Calculated properties

| formula | symmetry | system | experimental value | theory | result |
|---|---|---|---|---|---|
| Cu4 Ga1 O8 Sc3 | #164 | - | - | MACE-MPA-0 (machine-learned potential) | volume 12.8 Å³ per atom |
| Ge2 Si1 Sn1 | #122 | under biaxial strain of -1% in the (001) plane | - | GFN1-xTB (tight binding) | strain-induced change in total energy 1.575 meV/atom; avg. in-plane stress (+ = tension) -1.013 GPa |
| S1 Se1 Zn2 | #115 | - | - | DFT (PBEsol) | Hill shear modulus 31.33 GPa; aggregate Young's modulus Y (VRH) 82.14 GPa; elastic modulus C$_{11}$ 122.9 GPa; elastic modulus C$_{12}$ 34.89 GPa; elastic modulus C$_{13}$ 59.43 GPa |
| Al1 Ga4 In1 P6 | #8 | under biaxial strain of +1.5% in the (100) plane | - | GFN1-xTB (tight binding) | volume 23.2 Å³ per atom |
| Cd5S3Se2 | R3m | +1.5% uniaxial strain along [0001] | - | DFT (PBEsol) | mean lateral strain ε$_{lat}$ -0.468 % |
| Ca1 Cd1 Pt1 Sn1 | #38 | under biaxial strain of -1.5% in the (010) plane | - | DFT (PBEsol) | unit-cell parameter a 7.651 angstrom; cell length b 4.430 angstrom; length of lattice vector c 10.17 angstrom; mass per unit volume 8.986 g/cm³; average nearest-neighbour interatomic distance 2.779 angstrom; smallest first-neighbour distance of tin 2.684 angstrom |
| Hg1 Ti3 | #223 | at the lattice parameters of Ti$_3$Ir | - | DFT (PBEsol) | calculated band gap 0.00 eV |
| Sc2GaN3 | Immm | - | - | hybrid DFT (HSE06) | calculated band gap 2.01 eV |
| O5 P1 Ta1 | #15 | under biaxial strain of -3.6% in the (100) plane | - | DFT (r2SCAN) | unit-cell parameter a 7.465 angstrom; cell length b 7.112 angstrom; length of lattice vector c 7.156 angstrom; mass per unit volume 5.845 g/cm³; average nearest-neighbour interatomic distance 1.627 angstrom; smallest first-neighbour distance of phosphorus 1.516 angstrom |
| As4 S3 Se3 | - | 2D slab, uniaxial Δa/a$_0$ = +1%, with a the shortest lattice vector | - | DFT (PBEsol) | electron band mass 0.89 m_0 |
| Ga4 Se3 Te1 | #156 | under biaxial strain of +0.5% in the (0001) plane | - | HSE06@PBE | calculated lowest direct band-gap energy E$_{dir}$ 0.966 eV |
| Ga1 Ge1 In1 O4 | #160 | - | - | DFT (r2SCAN) | hole conductivity effective mass (directional harmonic mean) 4.536 m_0 |
| Hg1 Pb1 S1 Se1 | #123 | - | - | SCAN | electronic DOS in a window of about ±0.2 eV centered on the Fermi energy 0.254 states/eV per atom; ⟨v$_F$⟩ 6.199 10⁵ m/s |
| antiperovskite Lu$_3$InN | #221 | - | - | WC | electronic DOS in a window of about ±0.2 eV centered on the Fermi energy 0.365 states/eV per atom |
| Fe2 Mn1 | #69 | - | - | DFT (PBE) | electronic DOS in a window of about ±0.2 eV centered on the Fermi energy 1.154 states/eV per atom; ⟨v$_F$⟩ 3.042 10⁵ m/s; spin polarization around the Fermi energy 47.90 %; maximum spin magnetic moment on a single atom 2.150 Bohr magnetons |
| gamma-Si3N4 | Fd-3m | at 16 GPa | Si3N4 (amorphous): electron mass = 0.5 m_e (film, approximate value) | revPBE | electron band mass 0.38 m_0 |